First-principles data

Task: estimate the MN12-SX result for Hf2Ni3CuAl2 (P3m1).
Answer: electronic DOS in a window of about ±0.2 eV centered on the Fermi energy 0.236 states/eV per atom

Q: What does AM05 give for Sc4Sb3Se (Pmm2)?
A: The electronic DOS in a window of about ±0.2 eV centered on the Fermi energy is 0.432 states/eV per atom.

Q: What does r2SCAN+rVV10 give for V7Ni (Im-3m)?
A: The electronic DOS in a window of about ±0.2 eV centered on the Fermi energy is 1.220 states/eV per atom.

Q: What does r2SCAN give for SrPd2SnP (I4mm) (ε_biax = -1.2% in the (001) plane)?
A: The electronic DOS in a window of about ±0.2 eV centered on the Fermi energy is 0.444 states/eV per atom, the ΔE vs. the undeformed cell is 2.297 meV atom⁻¹ and the average of the two in-plane principal stresses (tension taken as positive) is -1.347 GPa.

Task: estimate the PBEsol result for Al2B3N3P2 (I-4m2).
Answer: electronic DOS in a window of about ±0.2 eV centered on the Fermi energy 0.198 states/eV per atom

Task: estimate the r2SCAN result for RuGeO4 (Cmmm) (remark: doubtful: the average over energy may be far from the value at the Fermi level itself, and can even change the other way).
Answer: electronic DOS in a window of about ±0.2 eV centered on the Fermi energy 0.498 states/eV per atom

Q: What does r2SCAN give for L12 Mn3Ge (Pm-3m) (+1.6% biaxial strain in the (111) plane) (remark: doubtful)?
A: The electronic DOS in a window of about ±0.2 eV centered on the Fermi energy is 0.716 states/eV per atom and the spin polarization P close to the Fermi level is -28.72 %.

Task: estimate the PBEsol result for VSi4C5 (R3m) (same cell size and shape as HfSi4C5).
Answer: electronic DOS in a window of about ±0.2 eV centered on the Fermi energy 0.187 states/eV per atom, spin polarization P close to the Fermi level 57.93 % and highest spin magnetic moment among all atomic sites 0.789 μ_B

Q: What does r2SCAN+SOC give for IrPt4Ni3 (I4/mmm)?
A: The electronic DOS in a window of about ±0.2 eV centered on the Fermi energy is 1.144 states/eV per atom, the highest spin magnetic moment among all atomic sites is 0.869 μ_B and the largest absolute orbital contribution to an atom's magnetic moment is 0.054 μ_B.

Task: estimate the vdW-DF-cx result for Co2IrNi2Al5 (Amm2).
Answer: electronic DOS in a window of about ±0.2 eV centered on the Fermi energy 0.525 states/eV per atom

Task: estimate the r2SCAN result for Ca2Au4Zn3Ga (P-4m2) ([110] axis strained uniaxially by -3%) (remark: doubtful).
Answer: electronic DOS in a window of about ±0.2 eV centered on the Fermi energy 0.389 states/eV per atom

Q: What does WC give for Ta2Ir (I4/mmm) ([001] axis strained uniaxially by +2%)?
A: The electronic DOS in a window of about ±0.2 eV centered on the Fermi energy is 0.897 states/eV per atom, the Fermi-surface average of vF is 4.112 10⁵ m/s, the ΔE vs. the undeformed cell is 5.014 meV atom⁻¹ and the uniaxial normal stress (compression negative) is 5.219 GPa.

Task: estimate the PBEsol result for BaNa6P (R-3m).
Answer: electronic DOS in a window of about ±0.2 eV centered on the Fermi energy 0.511 states/eV per atom

Task: estimate the optB86b-vdW result for CaPdSi3 (Cmmm).
Answer: electronic DOS in a window of about ±0.2 eV centered on the Fermi energy 0.325 states/eV per atom

Task: estimate the r2SCAN result for YNi2P2 (Fddd).
Answer: electronic DOS in a window of about ±0.2 eV centered on the Fermi energy 0.343 states/eV per atom

Q: What does TASK give for Cu7Ag (P-6m2) (+1.5% biaxial strain in the (10-10) plane)?
A: The electronic DOS in a window of about ±0.2 eV centered on the Fermi energy is 0.305 states/eV per atom.

Q: What does r2SCAN-L give for CuAs2PtO6 (R3)?
A: The electronic DOS in a window of about ±0.2 eV centered on the Fermi energy is 0.370 states/eV per atom, the spin polarization P close to the Fermi level is -94.36 % and the highest spin magnetic moment among all atomic sites is 0.570 μ_B.

Task: estimate the HSE12s result for Co3Ni3Pd2 (Pmmm).
Answer: electronic DOS in a window of about ±0.2 eV centered on the Fermi energy 0.285 states/eV per atom, spin polarization P close to the Fermi level -47.82 % and highest spin magnetic moment among all atomic sites 2.490 μ_B

Q: What does optB88-vdW give for Au2InSn (Pmmn) (initial structure: P21/m)?
A: The electronic DOS in a window of about ±0.2 eV centered on the Fermi energy is 0.323 states/eV per atom.

Q: What does HSE06 give for Sc6MnGeN (F-43m)?
A: The electronic DOS in a window of about ±0.2 eV centered on the Fermi energy is 0.598 states/eV per atom, the spin polarization P close to the Fermi level is -72.79 % and the highest spin magnetic moment among all atomic sites is 4.268 μ_B.

Q: What does SG4 give for Sr2Rh4CuSb3 (P-4m2)?
A: The electronic DOS in a window of about ±0.2 eV centered on the Fermi energy is 0.622 states/eV per atom.

Q: What does OFR2 give for HfTaCN (P3m1) (same cell size and shape as HfMoCN)?
A: The electronic DOS in a window of about ±0.2 eV centered on the Fermi energy is 0.424 states/eV per atom.

Q: What does PBEsol give for Sr2MgCd3 (Cm)?
A: The electronic DOS in a window of about ±0.2 eV centered on the Fermi energy is 0.688 states/eV per atom, the Hill shear modulus is 14.45 GPa, the E_Hill is 38.00 GPa, the Poisson's ratio (Voigt–Reuss–Hill average) is 0.315, the aggregate compressional wave velocity VP is 3.203 km s⁻¹ and the aggregate shear-wave velocity VS is 1.664 km s⁻¹.

Task: estimate the r2SCAN result for Mn4Pt5Ni (P4/mmm) (1.5 GPa).
Answer: electronic DOS in a window of about ±0.2 eV centered on the Fermi energy 0.524 states/eV per atom, spin polarization P close to the Fermi level -52.56 % and highest spin magnetic moment among all atomic sites 4.066 μ_B